ωB97M-V//ωB97X-D3(BJ) predicts that gas-phase bond cleavage in SiFCl₂I⁻ yielding SiFClI + Cl⁻ (remark: not checked against measurements) has a ΔE_diss(0 K) of 2.23 eV.

ωB97M-V//ωB97X-D3(BJ) gives the gas-phase dissociation ClF4⁻ → ClF3⁻ + F (remark: not checked against measurements) a ΔE_diss(0 K) of 2.34 eV.

ωB97M-V//ωB97X-D3(BJ) predicts that the gas-phase dissociation MoCl3(NCMe)2⁺ → MoCl3(NCMe)⁺ + MeCN (NCMe: acetonitrile) (remark: not checked against measurements) has a ΔE_diss(0 K) of 2.00 eV.

ωB97M-V//ωB97X-D3(BJ) predicts that the gas-phase dissociation Ti(OEt)4⁺ → Ti(OEt)3⁺ + OEt (remark: not checked against measurements; a structure keeps a stray imaginary mode) has a ΔE_diss(0 K) of 1.85 eV.

ωB97M-V//ωB97X-D3(BJ) gives the gas-phase dissociation SiMe(vinyl)⁺ → Si(vinyl)⁺ + CH3 (remark: not checked against measurements) a ΔE_diss(0 K) of 2.07 eV.

ωB97M-V//ωB97X-D3(BJ) gives the gas-phase dissociation Nb(NtBu)Br3⁻ → Nb(NtBu)Br2⁻ + Br (remark: not checked against measurements) a ΔE_diss(0 K) of 3.91 eV.

ωB97M-V//ωB97X-D3(BJ) predicts that the gas-phase dissociation ZnEt(NHtBu)⁺ → ZnEt + NHtBu⁺ (rearranged) (remark: not checked against measurements) has a ΔE_diss(0 K) of 0.65 eV.

ωB97M-V//ωB97X-D3(BJ) gives the gas-phase dissociation VO(OMe)2⁻ → V(OMe)2 + O⁻ (remark: not checked against measurements; unsure, as CCSD(T) disagrees) a ΔE_diss(0 K) of 5.54 eV.